* H-covered C(110) diamond, neutral S atom on C's site, periodic surface cell, 1.07 nm²: r²SCAN+rVV10 (remark: a carrier lies partly on the slab's underside; includes a rearrangement of the surface; the reference's carrier lies at the surface, so it depends on that one's depth) Bader charge of the S atom (in the top atomic layer, without that site's H) 0.00 e